Simulation summary

At the rev-vdW-DF2 level, PCl$_3$/H(1 ML, fcc)/Ru(0001) (coverage 0.99 per nm², intact) shows a shortest P(adsorbate)-Ru(surface) bond length of 2.28 Å.
According to vdW-DF2, PH$_3$ on clean RuAl(110) (coverage 1.00 per nm², intact) (remark: at best metastable, as a reacted form is lower in r2SCAN+rVV10) has a shortest P(adsorbate)-Ru(surface) bond length of 2.37 Å.